DFT results

| Formula | Space group | Case | Method | DOS near E<sub>F</sub> (about ±0.4 eV) [states/eV per atom] |
|---|---|---|---|---|
| Ta6CrRu | I4/mmm | - | HSE12s | 0.565 |
| Sn4Sb3Te | Cmmm | neutral Sb interstitial, 32-atom cell | DFT-r2SCAN | 0.414 |